At the harmonic transition-state theory on optB88-vdW//rev-vdW-DF2 level, the reaction Rh(MeCp)(chd)* → Rh(cyclo[CH2CHCHCHCHCH])(MeCp)* + H* on Rh(211) (chd: 1,3-cyclohexadiene) (remark: the same calculation in rev-vdW-DF2 missed its lab check on barriers; a bond is so stretched that an adsorbate may be little more than its pieces; DFT didn't follow the whole path) shows a log10 of the reverse reaction rate per site in s⁻¹ at unit coverages and 300 °C of -6.0.
At the B2GP-PLYP-D3(BJ)//ωB97X-D3(BJ) level, ion-pair production in the gas phase (e + CF3Br → CF3⁺ + Br⁻ + e) (remark: not checked against measurements) shows a 0 K thermochemical threshold energy of 8.69 eV.
According to rev-vdW-DF2//r²SCAN+rVV10, InEt3 adsorbed on bare β-Ga2O3(010) (molecularly adsorbed at 0.73 per nm²) (remark: not checked against measurements; partly dissociated, with a bond stretched by over 18%; the surface is metastable, as it has a lower form; at best metastable, as a reacted form is lower in r2SCAN+rVV10; a bond of the surface opens) has an adsorbate binding energy Eb (more negative = stronger binding) of -2.30 eV.
According to harmonic transition-state theory on rev-vdW-DF2, the decomposition of surface-bound CH2CCH to surface-bound CH2CC and hydrogen adatom on Ir(211) (remark: this method missed its lab check on barriers) has a log10 of the forward rate constant in s⁻¹ at 200 °C of 9.5, a log10 of the forward rate constant in s⁻¹ at 300 °C of 10.2, a log10 of the forward rate constant in s⁻¹ at 400 °C of 10.7 and a log10 of the reverse reaction rate per site in s⁻¹ at unit coverages and 300 °C of 5.4.
According to LAK on r²SCAN geometries, the 84 O atoms in amorphous ternary oxide containing indium and zinc in a mole ratio of 1 to 2 (defect-free, melt-quenched sample 1) (remark: such values missed their lab check; a learned potential made the glass) has an overall mean magnitude of the ¹⁷O NMR quadrupolar coupling C_Q of 2.36 MHz, a mean absolute value of C_Q (e²qQ/h) for ¹⁷O at the 9 sites bound to 3 metal centres of 3.65 MHz, a mean absolute value of C_Q (e²qQ/h) for ¹⁷O at the 72 sites bound to 4 metal centres of 2.20 MHz and a mean absolute value of C_Q (e²qQ/h) for ¹⁷O at the 3 sites bound to 5 metal centres of 2.41 MHz.
According to rev-vdW-DF2, NH(ads) on Mo(111) (1.2 nm² of surface per periodic cell) (remark: the surface itself rearranges) has a work function at an adsorbate density of 9.2 nm⁻² of 3.00 eV, an average QTAIM (Bader) charge per adsorbate at 9.2 nm⁻² of -0.94 e, a work function at an adsorbate density of 11.6 nm⁻² of 3.15 eV, an average QTAIM (Bader) charge per adsorbate at 11.6 nm⁻² of -0.92 e, a work function at an adsorbate density of 12.5 nm⁻² of 3.31 eV and an average QTAIM (Bader) charge per adsorbate at 12.5 nm⁻² of -0.90 e.
According to ωB97M-V//ωB97X-D3(BJ), the Si⁻ + I channel of DEA to gaseous SiI (remark: not checked against measurements) has a 0 K thermochemical threshold energy of 1.71 eV.
At the r²SCAN+rVV10 level, butyltrihydroxysilane adsorbed on clean TiN (100) facet (cell footprint 1.16 nm²) shows a shortest silicon–nitrogen distance, from the molecule to the surface of 1.77 Å, a shortest oxygen–titanium distance, from the molecule to the surface of 2.15 Å, a maximum fractional increase in the molecule's Si-O bond length upon adsorption of 12 % and an adsorbate net charge from Bader analysis of 0.00 e.
According to rev-vdW-DF2//r²SCAN+rVV10, the reaction H* + H* → H2(g) (recombinative desorption) at two top atoms that surface each other across a trough (Al-H and N-H) on otherwise clean AlN(10-10) surface (cell cross-section 1.23 nm² parallel to the surface) (remark: not checked against measurements) has a reaction energy with products at infinite separation of 1.26 eV, a surface reaction energy excluding product desorption of 1.04 eV and a desorption energy of the gas-phase product of 0.21 eV.
According to r²SCAN+rVV10, a gain peak (mostly the umbrella of CH3 bonded to C) in the infrared difference spectrum (after less before, reacting groups only, field normal to the surface, 20 cm-1 line width) of the step Si-H* + Si(nPr)(OMe)3 → Si-Si(nPr)(OMe)2* + MeOH on H/Si(100)-(2×1) at 1 ML coverage (one H on each dimerized Si) (cell covering 1.2 square nanometres) (remark: not checked against measurements; this method's intensities are noisy on Si and Ge, and weak ones by twofold or more; the product may have lower forms) has a per-cell gain in infrared absorption intensity, given as that of one equally tall line of 1.5 km/mol.
At the a collision-limit estimate on ωB97M-V//PBE0-D3(BJ) level, the gas-phase reaction [MgI2]2 → 2 MgI2 (remark: not checked against measurements) shows a log10 k∞ (s⁻¹), upper bound, 200 °C of 1.8, a log10 k∞ (s⁻¹), upper bound, 300 °C of 4.4 and a log10 k∞ (s⁻¹), upper bound, 400 °C of 6.3.
At the DFT (r2SCAN) level, an O atom (of a hydroxyl; neighbours Ga at 2.06 Å (which has 5 O), In at 2.25 Å (5 O); H at 0.980 Å; 0.98 Å from the defect) at interstitial H (charge -1; as a hydroxyl; nearest metals Ga at 2.5 Å, In at 2.6 Å, Ga at 2.8 Å, In at 3.2 Å and In at 3.3 Å) in amorphous ternary oxide containing indium and gallium in a mole ratio of 1 to 1 (remark: not checked against measurements; a learned potential made the glass; metals trap two of the electrons, and in HSE06 such forms are almost never as stable as charge +1; without the cell's charged background, about 0.2 eV higher per unit of positive charge; with the core hole its sign may differ) shows an O 1s BE shift (initial state only) vs. mean O BE of the defect-free film of -0.09 eV and a ΔEB(O 1s, initial state) with respect to the same site in the defect-free cell of -0.04 eV.